{"compound": "triclinic C₈H₁₁Cl₂NPtSe", "space_group": "P1̄, #2", "method": "r²SCAN+rVV10 shifted to the HSE06 gap", "long-wavelength refractive index": 1.88, "high-frequency dielectric constant": 3.55, "refractive index at a wavelength of 589 nm": 1.93, "birefringence Δn at long wavelengths": 0.193, "birefringence Δn at 589 nm": 0.218, "Abbe value": 26}